DFT results

Compound & Space group & Case & Theory & Surface energy γ [J m⁻²] \\
\hline
(001)-oriented ZrPdIn2 surface & Cmcm & 13.9 Å film & DFT-PBEsol & 1.56 \\
(010)-oriented WAs2 surface & C2/m & 8.2 Å film & DFT-r2SCAN & 1.43 \\